[r2SCAN] an O vacancy in a stack of amorphous HfO2 between TiN(001) electrodes with 5.2 more O per nm², 4.2 Å from the electrode's outer plane at interface 1, in the amorphous HfO2, at a site bonded to 4 Hf, 8.6×10¹³ per cm² (remark: one site in one model; includes a wider rearrangement of the stack; not checked against measurements): ΔE_f at the gate-electrode Fermi level, O2 molecules as reference = 3.60 eV, E(O in the electrode on an inner N site, that N displaced towards or into the interface) − E(O at this site) = 4.09 eV, ΔE_seg of O from this site to the nearer interface (negative = favourable) = 1.77 eV